First-principles data

1. Al4N2AsSb (P3m1): DFT (LDA) density of states within about 0.2 eV of the Fermi level 0.271 states/eV per atom
2. Mn2Rh3P (P-3m1): DFT-r2SCAN density of states within about 0.2 eV of the Fermi level 0.293 states/eV per atom, spin polarisation near the Fermi level 89.61 %, largest spin moment on one atom 3.844 μB